Calculated properties

crystal; space group; system; method; mean Tl 4f7/2 core-level shift due to screening [eV]
O6 Sb2 Tl1; P-31m; element: Tl; r²SCAN; -0.44